- LiBaAs (#187): HSE06@PBE computed band gap 1.23 eV
- TaRu3Ge2 (#123), +1.6% axial strain in the [001] direction: HSE06 density of states within about 0.2 eV of the Fermi level 0.394 states/eV per atom, uniaxial stress, positive in tension 4.176 GPa
- Ba2AuCu (#160), uniaxial [1-100] strain of +2.4%, laterally clamped: r2SCAN (remark: without LO-TO splitting) highest zone-center phonon frequency 125 cm-1
- LiRuF6 (#149), +3% equibiaxial strain in (11-20): r²SCAN+D3(BJ) volume 12.1 Å³/atom